{"compound": "Ca3Rh2Ga4", "space_group": "C2/m", "method": "DFT-r2SCAN", "interband contribution to ε2 at 3 eV": 8.3, "interband contribution to ε2 at 5 eV": 4.8}
{"compound": "orthorhombic CaLaCu3", "space_group": "Cmcm", "method": "DFT-r2SCAN", "interband contribution to ε2 at 3 eV": 7.6, "interband contribution to ε2 at 5 eV": 3.7}
{"compound": "tetragonal Pd2MnAl", "space_group": "P4/mmm", "method": "DFT-r2SCAN", "interband contribution to ε2 at 0.5 eV": 43, "interband contribution to ε2 at 0.75 eV": 45, "interband contribution to ε2 at 1 eV": 37, "interband contribution to ε2 at 1.25 eV": 33, "interband contribution to ε2 at 1.5 eV": 33, "interband contribution to ε2 at 2 eV": 19}
{"compound": "rhombohedral BaMg2In4Ga", "space_group": "R-3m", "method": "DFT-r2SCAN", "interband contribution to ε2 at 0.5 eV": 115, "interband contribution to ε2 at 0.75 eV": 80, "interband contribution to ε2 at 1 eV": 39, "interband contribution to ε2 at 1.25 eV": 32, "interband contribution to ε2 at 1.5 eV": 32, "interband contribution to ε2 at 2 eV": 24}
{"compound": "tetragonal Pd4CuZn3", "space_group": "I4/mmm", "method": "DFT-r2SCAN", "interband contribution to ε2 at 3 eV": 9.2, "interband contribution to ε2 at 5 eV": 6.3}
{"compound": "rhombohedral Pd6Zn", "space_group": "R-3m", "method": "DFT-r2SCAN", "interband contribution to ε2 at 0.5 eV": 131, "interband contribution to ε2 at 0.75 eV": 50, "interband contribution to ε2 at 1 eV": 38, "interband contribution to ε2 at 1.25 eV": 31, "interband contribution to ε2 at 1.5 eV": 23, "interband contribution to ε2 at 2 eV": 17}
{"compound": "rhombohedral ScPd6In8", "space_group": "R-3", "method": "DFT-r2SCAN", "interband contribution to ε2 at 3 eV": 12, "interband contribution to ε2 at 5 eV": 6.6}
{"compound": "MgW2Rh9", "space_group": "P4/mmm", "method": "DFT-r2SCAN", "interband contribution to ε2 at 0.5 eV": 47, "interband contribution to ε2 at 0.75 eV": 51, "interband contribution to ε2 at 1 eV": 61, "interband contribution to ε2 at 1.25 eV": 57, "interband contribution to ε2 at 1.5 eV": 52, "interband contribution to ε2 at 2 eV": 42}
{"compound": "trigonal HoH3", "method": "DFT-r2SCAN", "interband contribution to ε2 at 0.5 eV": 0.00, "interband contribution to ε2 at 0.75 eV": 0.00, "interband contribution to ε2 at 1 eV": 0.00, "interband contribution to ε2 at 1.25 eV": 0.00, "interband contribution to ε2 at 1.5 eV": 0.01, "interband contribution to ε2 at 2 eV": 0.57}
{"compound": "tetragonal Fe2RhAu", "space_group": "I4/mmm", "method": "DFT-r2SCAN", "interband contribution to ε2 at 0.5 eV": 41, "interband contribution to ε2 at 0.75 eV": 21, "interband contribution to ε2 at 1 eV": 14, "interband contribution to ε2 at 1.25 eV": 18, "interband contribution to ε2 at 1.5 eV": 30, "interband contribution to ε2 at 2 eV": 27}
{"compound": "orthorhombic Y2Co2In", "space_group": "Immm", "method": "DFT-r2SCAN", "interband contribution to ε2 at 0.5 eV": 43, "interband contribution to ε2 at 0.75 eV": 44, "interband contribution to ε2 at 1 eV": 43, "interband contribution to ε2 at 1.25 eV": 28, "interband contribution to ε2 at 1.5 eV": 23, "interband contribution to ε2 at 2 eV": 17}
{"compound": "TiRh8Sn2", "space_group": "Immm", "method": "DFT-r2SCAN", "interband contribution to ε2 at 0.5 eV": 103, "interband contribution to ε2 at 0.75 eV": 77, "interband contribution to ε2 at 1 eV": 61, "interband contribution to ε2 at 1.25 eV": 55, "interband contribution to ε2 at 1.5 eV": 53, "interband contribution to ε2 at 2 eV": 32}
{"compound": "NiRh2Zn8", "space_group": "Immm", "method": "DFT-r2SCAN", "interband contribution to ε2 at 0.5 eV": 72, "interband contribution to ε2 at 0.75 eV": 60, "interband contribution to ε2 at 1 eV": 31, "interband contribution to ε2 at 1.25 eV": 21, "interband contribution to ε2 at 1.5 eV": 20, "interband contribution to ε2 at 2 eV": 19}
{"compound": "SrGa", "space_group": "Cmcm", "method": "DFT-r2SCAN", "interband contribution to ε2 at 3 eV": 7.0, "interband contribution to ε2 at 5 eV": 5.4}
{"compound": "monoclinic La3IrPt2", "space_group": "C2/m", "method": "DFT-r2SCAN", "interband contribution to ε2 at 0.5 eV": 22, "interband contribution to ε2 at 0.75 eV": 25, "interband contribution to ε2 at 1 eV": 20, "interband contribution to ε2 at 1.25 eV": 21, "interband contribution to ε2 at 1.5 eV": 17, "interband contribution to ε2 at 2 eV": 8.2}
{"compound": "YHfNi2As2", "space_group": "P63/mmc", "method": "DFT-r2SCAN", "interband contribution to ε2 at 3 eV": 12, "interband contribution to ε2 at 5 eV": 11}
{"compound": "AmMg3P3", "space_group": "P63/mmc", "method": "DFT-r2SCAN", "interband contribution to ε2 at 0.5 eV": 4.7, "interband contribution to ε2 at 0.75 eV": 4.4, "interband contribution to ε2 at 1 eV": 4.4, "interband contribution to ε2 at 1.25 eV": 5.6, "interband contribution to ε2 at 1.5 eV": 4.7, "interband contribution to ε2 at 2 eV": 3.5}
{"compound": "hexagonal Ti2AlO", "space_group": "P6_3/mmc", "method": "DFT-r2SCAN", "interband contribution to ε2 at 0.5 eV": 31, "interband contribution to ε2 at 0.75 eV": 28, "interband contribution to ε2 at 1 eV": 23, "interband contribution to ε2 at 1.25 eV": 27, "interband contribution to ε2 at 1.5 eV": 29, "interband contribution to ε2 at 2 eV": 24}
{"compound": "orthorhombic TiCu3Zn", "space_group": "Cmcm", "method": "DFT-r2SCAN", "interband contribution to ε2 at 3 eV": 14, "interband contribution to ε2 at 5 eV": 7.6}
{"compound": "orthorhombic Sr2PdCuAl4", "space_group": "Amm2", "method": "DFT-r2SCAN", "interband contribution to ε2 at 3 eV": 11, "interband contribution to ε2 at 5 eV": 4.2}
{"compound": "tetragonal Pd7BiP2", "space_group": "I4/mmm", "method": "DFT-r2SCAN", "interband contribution to ε2 at 0.5 eV": 45, "interband contribution to ε2 at 0.75 eV": 50, "interband contribution to ε2 at 1 eV": 52, "interband contribution to ε2 at 1.25 eV": 29, "interband contribution to ε2 at 1.5 eV": 21, "interband contribution to ε2 at 2 eV": 15}
{"compound": "orthorhombic PdSi", "method": "DFT-r2SCAN", "interband contribution to ε2 at 3 eV": 15, "interband contribution to ε2 at 5 eV": 9.6}
{"compound": "SrAu4Cd2", "space_group": "I4/mmm", "method": "DFT-r2SCAN", "interband contribution to ε2 at 3 eV": 6.6, "interband contribution to ε2 at 5 eV": 3.9}
{"compound": "orthorhombic Y5IrAu2", "space_group": "Pbam", "method": "DFT-r2SCAN", "interband contribution to ε2 at 3 eV": 8.7, "interband contribution to ε2 at 5 eV": 7.8}